DFT results

CuPN2 (space group I-42d), neutral vacancy on the copper sublattice (VCu), Cu-rich; r²SCAN; defect formation enthalpy ΔHf: -0.3 eV